## R3m-phase InGaZnO$_{4}$ doped on the Zn site at Hf/(Hf + Zn) = 25 at.% (3.1×10²¹ Hf atoms/cm³), crystal with Ga and Zn in separate layers, periodic array of neutral dopants, at the undoped r2SCAN lattice, site symmetry 3m
r2SCAN results
remark: not checked against measurements
mean nearest-neighbor distance of Hf: 2.028 Å
shortest nearest-neighbor distance of Hf: 1.962 Å
longest nearest-neighbor distance of Hf: 2.283 Å
displacement of Hf from the lattice site: 0.06 Å
mean nearest-neighbor distance of the replaced atom in the undoped host: 1.987 Å

## ZnO (P63mc) at a doping level of 1.2×10²¹ cm⁻³ (2.78% substitution of Zn by Hf), neutral impurities periodically arranged on sites of 3m symmetry, cell dimensions from r2SCAN for the undoped crystal
r2SCAN results
remark: not checked against measurements
mean nearest-neighbor distance of Hf: 1.960 Å
shortest nearest-neighbor distance of Hf: 1.958 Å
longest nearest-neighbor distance of Hf: 1.964 Å
displacement of Hf from the lattice site: 0.07 Å
mean nearest-neighbor distance of the replaced atom in the undoped host: 1.973 Å